Calculated properties

| crystal | space group | system | method | remark | calculated band gap energy Eg of the photodiode material [eV] |
|---|---|---|---|---|---|
| NaSi2N3 | Cmc21 | - | HSE06, without spin-orbit coupling | - | 5.76 |
| Zr2HfN4 | Pnma | wavelength: 430, thickness: 500, diameter: 20, bias: 1.2, gap: HSE06, bands: semilocal | HSE06, with r²SCAN's spin-orbit correction | - | 1.98 |
| Ga4SrO7 | C2/c | - | HSE06, with r²SCAN's spin-orbit correction | - | 4.35 |
| zincblende magnesium telluride | - | wavelength: 266, thickness: 2000, diameter: 80, bias: 5, gap: HSE06, bands: semilocal | HSE06, with r²SCAN's spin-orbit correction | - | 3.07 |
| Sn3SrTe4 | Pm | - | HSE06, with r²SCAN's spin-orbit correction | - | 0.50 |
| gamma-yttrium pyrosilicate | - | - | HSE06, with r²SCAN's spin-orbit correction | - | 6.73 |
| AuScO2 | R-3m | - | HSE06, with r²SCAN's spin-orbit correction | - | 2.72 |
| Mg3SeS2 | Cc | - | HSE06, with r²SCAN's spin-orbit correction | - | 4.02 |
| Sb2TeSe2 | R-3m | - | HSE06, with r²SCAN's spin-orbit correction | - | 0.50 |
| monoclinic Cu2SiS3 | Cc | - | HSE06, without spin-orbit coupling | - | 2.52 |
| gurimite (barium orthovanadate) | - | - | HSE06, with r²SCAN's spin-orbit correction | - | 5.37 |
| ZnAg2GeTe4 | I-4 | wavelength: 1150, thickness: 1500, diameter: 30, bias: 3, gap: HSE06, bands: hse06, hole mobility: 120 | HSE06, with r²SCAN's spin-orbit correction | with an input set by hand | 0.74 |
| chalcopyrite zinc silicon phosphide | - | - | HSE06, without spin-orbit coupling | - | 2.00 |
| ZrGeO4 | I41/a | - | HSE06, with r²SCAN's spin-orbit correction | - | 5.81 |
| BeHg3S4 | I-42m | - | HSE06, with r²SCAN's spin-orbit correction | - | 1.39 |
| Bi2CaSe4 | R-3m | - | HSE06, with r²SCAN's spin-orbit correction | - | 0.84 |
| ZrHg3Se2Br6 | P21/c | - | HSE06, with r²SCAN's spin-orbit correction | - | 3.00 |
| ZnMg2Te3 | Cc | wavelength: 355, thickness: 2000, diameter: 80, bias: 5, gap: HSE06, bands: semilocal, shift: 0.58 | HSE06, with r²SCAN's spin-orbit correction and a shift set by hand | with an input set by hand | 3.26 |
| In2HgO4 | Fd-3m | - | HSE06, with r²SCAN's spin-orbit correction | - | 1.55 |
| NbSeSCl2 | C2/m | wavelength: 355, thickness: 2000, diameter: 80, bias: 5, gap: HSE06, bands: semilocal | HSE06, with r²SCAN's spin-orbit correction | - | 2.00 |
| LaSeI | Pmmn | wavelength: 193, thickness: 2000, diameter: 50, bias: 3, gap: HSE06, bands: hse06 | HSE06, with r²SCAN's spin-orbit correction | - | 3.42 |
| MoSc2O6 | P42/mnm | - | HSE06, with r²SCAN's spin-orbit correction | - | 3.06 |
| Zn5SeS4 | I-4m2 | - | HSE06, with r²SCAN's spin-orbit correction | - | 2.89 |
| rock-salt NaCl | - | - | HSE06, without spin-orbit coupling | - | 6.46 |